Calculated properties

Crystal, Theory, Remark, Valence band offset (Sm2O2Te relative to GaAs) [eV], Conduction band offset (Sm2O2Te relative to GaAs) [eV]
Sm2O2Te(103) [I4/mmm] on a GaAs(110) [F-43m] substrate, r²SCAN+rVV10 with HSE06 band edges, 4f levels left out, -0.249, 0.471